Formula	Space group	Method	Remark	Result
rhombohedral BaMn2HfO6	R3	PET-OMat-S (machine-learned potential)	-	shear modulus (Hill average) 53.92 GPa; Young's modulus (Hill average) 139.1 GPa; elastic constant C11 237.2 GPa; elastic constant C12 89.89 GPa; elastic constant C13 63.73 GPa; elastic constant C33 132.7 GPa
NbBi	I41md	DFT (LDA)	doubtful	shear modulus (Hill average) 46.97 GPa; Young's modulus (Hill average) 125.4 GPa; elastic constant C11 177.0 GPa; elastic constant C12 143.1 GPa; elastic constant C13 89.51 GPa; elastic constant C33 157.1 GPa
tetragonal B2PN	P-4m2	DFT-PBEsol	-	shear modulus (Hill average) 214.9 GPa; Young's modulus (Hill average) 492.6 GPa; elastic constant C11 515.4 GPa; elastic constant C12 40.38 GPa; elastic constant C13 118.7 GPa
rhombohedral gallium monotelluride	R3m	rev-vdW-DF2	-	shear modulus (Hill average) 15.84 GPa; Young's modulus (Hill average) 39.06 GPa; energy relative to the P-6m2 structure -1.39 meV/atom; Poisson's ratio (Hill average) 0.233